crystal & symmetry & system & method & remark & highest Γ-point phonon frequency [1/cm] \\
\hline
MoRhCu & Imm2 & - & PET-OMat-S (machine-learned potential) & without LO-TO splitting & 237 \\
Sr2Ni2Ru2Si3Ge & C2 & +1.5% biaxial strain in the (001) plane & DFT-r2SCAN & without LO-TO splitting & 412 \\